First-principles data

crystal & space group & system & method & remark & result & measured \\
\hline
CGeSn8 & No. 160 & P = 1 GPa & BEEF-vdW & - & DOS near E_F (about ±0.2 eV) 0.220 states/eV per atom & - \\
Hf4TiW & No. 38 & - & WC & - & DOS near E_F (about ±0.2 eV) 1.250 states/eV per atom & - \\
In3SnBi & P21/m & - & r²SCAN & doubtful & DOS near E_F (about ±0.2 eV) 0.287 states/eV per atom & - \\
GeSeU & No. 139 & uniaxial [001] strain of +1.5% & LDA & - & DOS near E_F (about ±0.2 eV) 1.835 states/eV per atom; spin polarization ratio near the Fermi energy 71.86 %; max. atomic spin moment m_s 1.617 μB & unstrained GeSeU (UGeTe type, I4/mmm): ordered moment = 0.3 μB (for U) \\
Nb2PdSe6 & No. 12 & +0.75% (100) biaxial strain & vdW-DF-cx & - & DOS near E_F (about ±0.2 eV) 0.555 states/eV per atom & - \\
gallium(II) selenide & No. 225 & - & PBEsol+D3(BJ) & - & DOS near E_F (about ±0.2 eV) 0.379 states/eV per atom; mean Fermi velocity ⟨v_F⟩ 10.67 10⁵ m/s; ΔE (vs. I4/mmm phase) -1.88 meV/atom & - \\
aluminum & - & - & GGA-PBEsol & - & DOS near E_F (about ±0.2 eV) 0.383 states/eV per atom; mean Fermi velocity ⟨v_F⟩ 14.92 10⁵ m/s & - \\
Co4FePt & No. 191 & strained +1.5% in shear between [0001] and [11-20] & r²SCAN & doubtful: the average over energy may be far from the value at the Fermi level itself, and can even change the other way & DOS near E_F (about ±0.2 eV) 0.717 states/eV per atom & - \\
Nb2Cu3 & I4/mmm & - & r²SCAN & - & DOS near E_F (about ±0.2 eV) 0.610 states/eV per atom & - \\
Sr6In2O & Fm-3m & - & MS-B86bl & - & DOS near E_F (about ±0.2 eV) 1.151 states/eV per atom & - \\
Pt2Se3TaTe3 & No. 8 & P = 4 GPa & HSE06 & doubtful: the average over energy may be far from the value at the Fermi level itself, and can even change the other way & DOS near E_F (about ±0.2 eV) 0.400 states/eV per atom & - \\
IrNi2Sc4Zn & No. 166 & - & r²SCAN & - & DOS near E_F (about ±0.2 eV) 0.579 states/eV per atom & - \\
Zr2S3 & C2/m & -2.25% uniaxial strain along [100] & BLYP & - & DOS near E_F (about ±0.2 eV) 0.479 states/eV per atom & - \\
Mn4Ni5 & No. 139 & +3% biaxial (001) strain at constant perpendicular cell length & r²SCAN & not the ground state & DOS near E_F (about ±0.2 eV) 0.574 states/eV per atom; spin polarization ratio near the Fermi energy -43.23 %; max. atomic spin moment m_s 3.835 μB & - \\
Mg2LaInSi & I4mm & - & HSE06 & - & DOS near E_F (about ±0.2 eV) 0.448 states/eV per atom & - \\
IrSn & No. 166 & - & LAK & - & DOS near E_F (about ±0.2 eV) 0.504 states/eV per atom; mean Fermi velocity ⟨v_F⟩ 5.896 10⁵ m/s; ΔE (vs. P63/mmc phase) 367.8 meV/atom & - \\